compound & symmetry & case & method & remark & result & measured \\
\hline
KMg4Sb3 & R-3m & - & HSE & - & calculated least direct gap 1.36 eV & - \\
Ba$_{2}$GaGeN & P2$_{1}$/m & - & GGA-PBE & - & formation energy -0.6 eV per atom & - \\
Mn3CoP4 & Pm & - & r²SCAN & - & formation energy -0.5 eV per atom & - \\
Pb$_{2}$NiO$_{4}$ & P$\bar{1}$ & - & r²SCAN+U & - & formation energy -1.1 eV per atom & - \\
4H-GaP & - & - & HSE & - & calculated least direct gap 2.36 eV & GaP (F-43m): smallest direct gap 2.88 eV (0 K) \\
LiNbO3-type MnTiO$_{3}$ & - & - & r²SCAN+rVV10, an upper bound & - & depth of the polar well 44.2 meV per atom; barrier to reversing the polarisation 44.2 meV per atom & - \\
CaSc2O4 & Fd-3m & no spin & r²SCAN & - & density 3.46 g/cm³; cohesive energy 6.74 eV/atom & CaSc2O4 (Pnma): density 3.89 g/cm³ \\
Cr$_{2}$CoB$_{2}$ & Immm & nonmagnetic calculation & r²SCAN & - & bulk modulus 316 GPa & - \\
ScPtP & Pnma & - & HSE & - & volume 16 Å³ per atom & - \\
NH4Br & P-43m & - & r²SCAN+rVV10 & - & net magnetic moment 0.0 μB per atom & - \\
Ba$_{4}$Cd$_{3}$O$_{4}$S$_{3}$ & P6$_{3}$mc & - & HSE & - & calculated least direct gap 3.06 eV & - \\
KFe2F7 & Immm & - & GGA-PBE & - & net magnetic moment 0.0 μB per atom & - \\
TlLuF4 & Pnma & - & HSE & - & calculated least direct gap 3.88 eV; calculated band gap with spin-orbit coupling 3.73 eV; density 8.17 g/cm³; energy above competing phases 33 meV/atom & - \\
Cs2PaUO6 & Fm-3m & - & HSE & - & calculated band gap 3.8 eV & - \\
Cs$_{18}$Cu$_{7}$O$_{8}$Te$_{5}$ & P1 & - & r²SCAN & the magnetic order is undecided & largest atomic moment 0.30 μB; magnetisation 0.01 T; size of the spin polarisation at Fermi level 88 %; lead of parallel spins over the best other order 0.0 meV per magnetic atom & - \\
KAuSe$_{2}$ & Immm & - & r²SCAN & - & formation energy -0.6 eV per atom & - \\
Li$_{2}$ZnSiO$_{4}$ & Pc & - & r²SCAN & - & net magnetic moment 0.0 μB per atom & - \\
FeOF & Pmn2$_{1}$ & - & r²SCAN+U & - & largest altermagnetic splitting 0.61 eV; mean altermagnetic splitting 0.067 eV; lead of the best altermagnetic order over the best other 18.1 meV per magnetic atom & - \\
Li$_{4}$SbO$_{5}$ & P$\bar{1}$ & - & GGA-PBE & - & formation energy -1.7 eV per atom & - \\
KCu$_{2}$AuF$_{8}$ & C2/m & - & r²SCAN & - & calculated band gap 1.1 eV & - \\
Rb$_{3}$Au$_{7}$ & Cmmm & - & HSEsol & - & calculated band gap 0.0 eV & - \\
NaRuP3 & P213 & - & r²SCAN+rVV10 & - & volume 18 Å³ per atom & - \\
GdFe$_{3}$B$_{2}$ & P6/mmm & - & r²SCAN & - & bulk modulus 166 GPa & - \\
A-site-ordered spinel CuInCr$_{4}$S$_{8}$ & - & - & r²SCAN & - & gain of the lowest order found, collinear or not, over the try's own 0.0 meV per magnetic atom; gain of a non-collinear order with the crystal held 0.0 meV per magnetic atom; gain of a non-collinear order over the lowest collinear one 0.0 meV per magnetic atom; gain of a non-coplanar order over the lowest flat or collinear one 0.0 meV per magnetic atom; lead of the lowest order, collinear or not, over parallel spins 4 meV per magnetic atom; magnetisation with spins free to turn 0.00 T & - \\
Bi$_{2}$GaTe$_{2}$Br$_{5}$ & P$\bar{1}$ & - & HSE & - & calculated least direct gap 1.96 eV & - \\
AgAlSi2O6 & C2/c & - & GGA-PBE & - & volume 11 Å³ per atom & - \\
LiMn$_{2}$RhN & P4/mmm & - & r²SCAN & - & volume 11 Å³ per atom & - \\
HoHBr2 & P63/mmc & - & rev-vdW-DF2 & 4f levels left out & calculated band gap 3.6 eV & - \\
LiAg$_{2}$SbS$_{3}$ & Cc & - & r²SCAN+rVV10 & - & volume 22 Å³ per atom & - \\
ordered Ba$_{0.5}$Sr$_{0.5}$S & R$\bar{3}$m & - & r²SCAN+rVV10 & - & density 4.02 g/cm³; energy above competing phases 13 meV/atom; cohesive energy 5.04 eV/atom & - \\
Rb$_{2}$PdSe$_{4}$S$_{2}$ & P4$_{2}$/m & - & r²SCAN+rVV10 & - & volume 28 Å³ per atom & - \\
CeOs$_{5}$B$_{4}$ & P2/m & - & r²SCAN & - & density 15.25 g/cm³; energy above competing phases 149 meV/atom; cohesive energy 7.21 eV/atom; states at Fermi level 0.41 per eV per atom & - \\